First-principles data

We ran r²SCAN+rVV10 on a V adatom on bare AlN(10-10) and found that its nearest-neighbor N distance at the lowest-energy site is 2.07 Å, its height h at the preferred adsorption site, above the top atom of the clean surface is 1.52 Å, its Bader charge at the most stable site is 0.58 e and its adatom local spin magnetic moment, magnitude, by Hirshfeld analysis at the energetically most favourable site is 2.83 Bohr magnetons.